We ran PBE on InBAs2 in P-4m2 (under biaxial strain of +3% in the (001) plane) and found that its lattice constant a is 3.897 Å, its lattice constant c is 5.705 Å, its density is 5.279 g/cm³, its mean distance to the nearest neighbour is 2.334 Å, its shortest distance from In to its first shell of neighbours is 2.618 Å and its longest distance from In to its first shell of neighbours is 2.618 Å.